First-principles data

With rev-vdW-DF2, we obtain for an adlayer of atomic Cl on N-terminated ε-TaN(10-11) (1.12 nm² cell) (remark: not checked against measurements; the surface itself rearranges; lies above a mixture of thinner and denser layers in rev-vdW-DF2) an average formation energy per adsorbate with respect to Cl2 gas, 11.6 adsorbates/nm² of -1.92 eV. With optB88-vdW//rev-vdW-DF2, we obtain for SiCl/Pt(111) (slab cell with a surface area of 1.29 nm²) (remark: the surface itself rearranges; at best metastable in rev-vdW-DF2) an adlayer energy of formation normalized per adsorbate, 8.6 adsorbates per nm², reference gases SiH4, HCl and H2 of -2.53 eV and an adlayer energy of formation normalized per adsorbate, 9.3 adsorbates per nm², reference gases SiH4, HCl and H2 of -2.38 eV. With RPBE//rev-vdW-DF2, we obtain for I-covered Mo5Si3(110) surface with Si termination (atomic I adlayer) (slab cell with a surface area of 1.01 nm²) (remark: not checked against measurements) an average formation energy per adsorbate with respect to I2 gas, 1.0 adsorbates/nm² of -1.47 eV, an average formation energy per adsorbate with respect to I2 gas, 2.0 adsorbates/nm² of -1.44 eV, an average formation energy per adsorbate with respect to I2 gas, 3.0 adsorbates/nm² of -1.40 eV, an average formation energy per adsorbate with respect to I2 gas, 4.0 adsorbates/nm² of -1.25 eV, an average formation energy per adsorbate with respect to I2 gas, 5.0 adsorbates/nm² of -1.15 eV and an average formation energy per adsorbate with respect to I2 gas, 6.0 adsorbates/nm² of -1.07 eV. With r2SCAN+rVV10//rev-vdW-DF2, we obtain for an amidinate adlayer of MeC(NMe)2 on Al3Sc(111) terminated by both Al and Sc (1.16 nm² cell, Me-amd: N,N'-dimethylacetamidinate) (remark: not checked against measurements; the surface itself rearranges; a forced packing, past saturation) an adlayer energy of formation normalized per adsorbate, 4.3 adsorbates per nm², reference gases CH4, NH3 and H2 of 4.42 eV. Calculations on C adatom layer on the (110) face of tungsten (slab cell with a surface area of 1.14 nm²) with r2SCAN+rVV10//rev-vdW-DF2 yield an E_form per adsorbate (mean, 0.9 nm⁻², reference states CH4(g), H2(g)) of 0.68 eV and an E_form per adsorbate (mean, 3.5 nm⁻², reference states CH4(g), H2(g)) of 0.69 eV. Calculations on SiH3/Ru(10-15) (slab cell with a surface area of 1.35 nm²) with rev-vdW-DF2 (remark: at best metastable in rev-vdW-DF2) yield an E_form per adsorbate (mean, 0.7 nm⁻², reference states SiH4(g), H2(g)) of -2.43 eV, an E_form per adsorbate (mean, 5.2 nm⁻², reference states SiH4(g), H2(g)) of -2.30 eV and an E_form per adsorbate (mean, 5.9 nm⁻², reference states SiH4(g), H2(g)) of -2.27 eV. With rev-vdW-DF2, we obtain for CH3C adsorbed on Ru/Si-terminated CsCl-type RuSi(110) (slab cell with a surface area of 0.97 nm²) (remark: not checked against measurements) an E_form per adsorbate (mean, 9.3 nm⁻², reference states CH4(g), H2(g)) of 2.27 eV and an E_form per adsorbate (mean, 10.3 nm⁻², reference states CH4(g), H2(g)) of 2.43 eV. Calculations on Al-terminated γ-TiAl(110) bearing a CH3CH(CH3)O adlayer (slab cell with a surface area of 1.37 nm²) with RPBE//rev-vdW-DF2 (remark: not checked against measurements; the surface itself rearranges) yield an adlayer energy of formation normalized per adsorbate, 5.1 adsorbates per nm², reference gases CH4, H2O and H2 of 2.57 eV and an adlayer energy of formation normalized per adsorbate, 5.8 adsorbates per nm², reference gases CH4, H2O and H2 of 2.87 eV. Calculations on N(CH3)2(ads) on δ-Ni2Si(100), Ni termination, axes chosen so that b < a < c (slab cell with a surface area of 1.05 nm²) with r2SCAN+rVV10//rev-vdW-DF2 (remark: not checked against measurements; the surface itself rearranges; a forced packing, past saturation; may be too high, as it was run without spin) yield an adlayer energy of formation normalized per adsorbate, 7.6 adsorbates per nm², reference gases CH4, NH3 and H2 of 2.67 eV. Calculations on the Si-terminated RhSi(011) surface (MnP type, axes b < a < c) with adsorbed N atoms (slab cell with a surface area of 1.58 nm²) with r2SCAN+rVV10//rev-vdW-DF2 (remark: not checked against measurements; may be too high, as it was run without spin) yield an average formation energy per adsorbate with respect to N2 gas, 0.6 adsorbates/nm² of 0.73 eV. With RPBE//rev-vdW-DF2, we obtain for CHC/Ir(111) (slab cell with a surface area of 1.03 nm²) (remark: the surface itself rearranges; at best metastable in rev-vdW-DF2; lies above a mixture of thinner and denser layers in rev-vdW-DF2) an E_form per adsorbate (mean, 7.8 nm⁻², reference states CH4(g), H2(g)) of 4.08 eV. Calculations on N-covered Al3Ti(110) surface with Al termination (atomic N adlayer) (slab cell with a surface area of 1.4 nm²) with RPBE//rev-vdW-DF2 (remark: not checked against measurements; lies above a mixture of thinner and denser layers in rev-vdW-DF2) yield an average formation energy per adsorbate with respect to N2 gas, 2.1 adsorbates/nm² of -0.86 eV and an average formation energy per adsorbate with respect to N2 gas, 4.3 adsorbates/nm² of -0.76 eV. Calculations on an adlayer of atomic Mo on Mo(110) (1.12 nm² cell) with r2SCAN+rVV10//rev-vdW-DF2 (remark: not checked against measurements; lies above a mixture of thinner and denser layers in rev-vdW-DF2) yield an average formation energy per adsorbate at a coverage of 3.6 nm⁻², relative to bulk Mo of 0.74 eV, an average formation energy per adsorbate at a coverage of 5.3 nm⁻², relative to bulk Mo of 0.67 eV, an average formation energy per adsorbate at a coverage of 7.1 nm⁻², relative to bulk Mo of 0.47 eV, an average formation energy per adsorbate at a coverage of 8.9 nm⁻², relative to bulk Mo of 0.43 eV, an average formation energy per adsorbate at a coverage of 10.7 nm⁻², relative to bulk Mo of 0.28 eV and an average formation energy per adsorbate at a coverage of 12.5 nm⁻², relative to bulk Mo of 0.18 eV. With r2SCAN+rVV10//rev-vdW-DF2, we obtain for an adlayer of EtCp on Al-terminated RuAl(100) (slab cell with a surface area of 1.61 nm²) (remark: not checked against measurements) an E_form per adsorbate (mean, 5.6 nm⁻², reference states CH4(g), H2(g)) of 7.81 eV. Calculations on an adlayer of NiCp on Ni/Si-terminated NiSi(111) (1.16 nm² cell) with optB88-vdW//rev-vdW-DF2 (remark: not checked against measurements) yield an E_form per adsorbate (mean, 0.9 nm⁻², reference states Ni(s), CH4(g), H2(g)) of 4.07 eV, an E_form per adsorbate (mean, 1.7 nm⁻², reference states Ni(s), CH4(g), H2(g)) of 4.08 eV, an E_form per adsorbate (mean, 2.6 nm⁻², reference states Ni(s), CH4(g), H2(g)) of 4.10 eV, an E_form per adsorbate (mean, 3.5 nm⁻², reference states Ni(s), CH4(g), H2(g)) of 4.51 eV and an E_form per adsorbate (mean, 4.3 nm⁻², reference states Ni(s), CH4(g), H2(g)) of 4.92 eV. Calculations on an adlayer of CH3O on Mo/Si-terminated tetragonal MoSi2(110) (1.25 nm² cell) with optB88-vdW//rev-vdW-DF2 (remark: not checked against measurements; the surface itself rearranges) yield an adlayer energy of formation normalized per adsorbate, 9.6 adsorbates per nm², reference gases CH4, H2O and H2 of 0.38 eV.